Computed values

r2SCAN+rVV10 predicts that PoI2Br6 [C2/c] has an electrons per atom (filled shells, Po 6p) of 2.7, an electrons per atom (filled shells, I 5p) of 4.8, a band centre from the valence band top (filled shells, I 5p) of -1.61 eV, an electrons per atom (filled shells, Br 4p) of 5.2 and a band centre from the valence band top (filled shells, Br 4p) of -2.43 eV.

r²SCAN predicts that monoclinic PdAuZn<sub>4</sub> [No. 12] has an electrons per atom (filled shells, Pd 4d) of 9.6, a band centre from the Fermi level (filled shells, Pd 4d) of -3.21 eV, an electrons per atom (filled shells, Au 5d) of 9.8, a band centre from the Fermi level (filled shells, Au 5d) of -5.15 eV, an electrons per atom (filled shells, Zn 3d) of 10 and a band centre from the Fermi level (filled shells, Zn 3d) of -7.56 eV.

r²SCAN predicts that rhombohedral Rb<sub>2</sub>InGaF<sub>6</sub> [No. 148] has an electrons per atom (filled shells, Rb 4p) of 6.0, a band centre from the valence band top (filled shells, Rb 4p) of -9.88 eV, an electrons per atom (filled shells, In 5s) of 1.8, a band centre from the valence band top (filled shells, In 5s) of -1.30 eV, an electrons per atom (filled shells, In 5p) of 0.5 and a band centre from the valence band top (filled shells, In 5p) of -4.89 eV.

r²SCAN predicts that cubic Cu<sub>4</sub>SnSb [No. 216] has an electrons per atom (filled shells, Cu 3d) of 9.8, a band centre from the Fermi level (filled shells, Cu 3d) of -3.22 eV, an electrons per atom (filled shells, Sn 5s) of 1.7, a band centre from the Fermi level (filled shells, Sn 5s) of -6.97 eV, an electrons per atom (filled shells, Sn 5p) of 2.8 and a band centre from the Fermi level (filled shells, Sn 5p) of -4.34 eV.